1. Al2 Au1 in Fm3̄m, Ru solute, rich limits from the elemental reference phases or the onset of spontaneous vacancy formation, neglecting secondary compound phases: optB86b-vdW on r2SCAN geometries (remark: the same calculation in r2SCAN missed its lab check; this route is in doubt) equilibrium activation energy Q for diffusion via Al vacancies in the Au-rich limit, measured from its lowest-energy site 3.11 eV, activation energy for Al-vacancy-mediated diffusion at equilibrium under Al-rich conditions, referenced to the most stable site 5.75 eV
2. NiAl in Pm-3m, dissolved Os, rich limits set by the pure elements or spontaneous vacancies, ignoring other compounds: RPBE on r2SCAN geometries (remark: the same calculation in r2SCAN missed its lab check; this route is in doubt) equilibrium activation energy Q for diffusion via Al vacancies in the Ni-rich limit, measured from its lowest-energy site 2.98 eV, activation energy for Al-vacancy-mediated diffusion at equilibrium under Al-rich conditions, referenced to the most stable site 6.10 eV